First-principles data

Crystal  System  Method  Remark  Cu 2p3/2 BE (vs. EF, one-point calibration to experiment) [eV]  EB(Cu 2p3/2) − EB(substrate Cu 2p3/2) [eV]
bare Cu(111)  surface Cu atom (bonded to 9 Cu, and to Ge of the adsorbate; level with the adsorbate-free surface's top heavy atom) beside the adsorbed product of the step GeH4 → GeH3* + H*, coverage 1.14 per nm²  PBEsol ΔSCF on r²SCAN+rVV10 geometries  its lab check passed, but had no case like this; the product may have lower forms  932.88  0.07